Computed values

K2PtBi2 (Cmcm); r2SCAN+rVV10, from the optical spectrum; Drude plasma energy ħω_p: 3.58 eV
Li$_4$CoH$_4$ (I4/m); r2SCAN+rVV10, from the optical spectrum; Drude plasma energy ħω_p: 2.84 eV
SbI$_2$F$_6$ (Fmmm); r2SCAN, from the optical spectrum; Drude plasma energy ħω_p: 3.64 eV
LiMg$_2$Pt$_2$P$_2$ (P$\bar{4}$m2); r2SCAN, from the optical spectrum; Drude plasma energy ħω_p: 4.58 eV
LiNiB (Cmcm); r2SCAN, from the optical spectrum; Drude plasma energy ħω_p: 4.25 eV
YAlSi$_3$ (Imma), wavelength: 300, thickness: 10; PBEsol, from the optical spectrum; Drude plasma energy ħω_p: 5.93 eV
CaP (Fm$\bar{3}$m), wavelength: 800, thickness: 10; PBEsol, from the optical spectrum; Drude plasma energy ħω_p: 4.39 eV
Sc$_2$PtAu (P4/mmm); r2SCAN, from the optical spectrum; Drude plasma energy ħω_p: 6.37 eV
Hg$_2$InNbF$_6$ (P$\bar{3}$1m); r2SCAN+rVV10, from the optical spectrum; Drude plasma energy ħω_p: 4.22 eV
YTh3C2 (R3m), wavelength: 633, thickness: 10; PBEsol, from the optical spectrum; Drude plasma energy ħω_p: 3.22 eV
KZrS$_2$ (R$\bar{3}$m); r2SCAN+rVV10, from the optical spectrum; Drude plasma energy ħω_p: 3.71 eV
HfMoSi (P-62m); r2SCAN, from the optical spectrum; Drude plasma energy ħω_p: 2.58 eV
ScPt$_2$Zn (Fm$\bar{3}$m); r2SCAN, from the optical spectrum; Drude plasma energy ħω_p: 7.16 eV
NaPdGa (Pnma); r2SCAN, from the optical spectrum; Drude plasma energy ħω_p: 4.62 eV
BaPt (P6$_3$/mmc); r2SCAN+rVV10, from the optical spectrum; Drude plasma energy ħω_p: 2.45 eV
BaMg$_3$In$_2$ (P6/mmm), wavelength: 250, thickness: 10; PBEsol, from the optical spectrum; Drude plasma energy ħω_p: 4.58 eV
MgAuCd (I4mm), wavelength: 350, thickness: 10; PBEsol, from the optical spectrum; Drude plasma energy ħω_p: 7.55 eV
SrCa$_3$Pd (Pm$\bar{3}$m), wavelength: 633, thickness: 10; PBEsol, from the optical spectrum; Drude plasma energy ħω_p: 3.41 eV
TaTeS (P3m1); r2SCAN+rVV10, from the optical spectrum; Drude plasma energy ħω_p: 3.92 eV
Lu$_2$OsCF$_2$ (Immm); r2SCAN+rVV10, from the optical spectrum; Drude plasma energy ħω_p: 4.15 eV
Zr2NbTc3 (P-3m1); r2SCAN+rVV10, from the optical spectrum; Drude plasma energy ħω_p: 6.45 eV
MgSn$_2$ (I4$_1$/amd); r2SCAN, from the optical spectrum; Drude plasma energy ħω_p: 6.69 eV
Sc2AlSi3 (Amm2), wavelength: 633, thickness: 10; PBEsol, from the optical spectrum; Drude plasma energy ħω_p: 4.75 eV
CuBi (Pmma); r2SCAN, from the optical spectrum; Drude plasma energy ħω_p: 5.04 eV
Sc$_5$Pt$_4$Si$_6$ (Immm); r2SCAN, from the optical spectrum; Drude plasma energy ħω_p: 2.28 eV
Cs$_2$InTe$_2$Se$_2$ (P$\bar{4}$m2); r2SCAN+rVV10, from the optical spectrum; Drude plasma energy ħω_p: 4.55 eV
PtTeI (Pmmn); r2SCAN+rVV10, from the optical spectrum; Drude plasma energy ħω_p: 4.44 eV
Mg$_4$Cd$_2$In$_2$Te (I4/mmm); r2SCAN, from the optical spectrum; Drude plasma energy ħω_p: 6.23 eV
CaAu3P2 (P63/mmc); r2SCAN+rVV10, from the optical spectrum; Drude plasma energy ħω_p: 3.98 eV
PbTaS$_2$ (P$\bar{6}$m2), wavelength: 633, thickness: 10; r2SCAN, from the optical spectrum; Drude plasma energy ħω_p: 4.49 eV
SrAu2 (Imma); r2SCAN, from the optical spectrum; Drude plasma energy ħω_p: 4.73 eV
InTe2 (P-3m1); r2SCAN, from the optical spectrum; Drude plasma energy ħω_p: 5.53 eV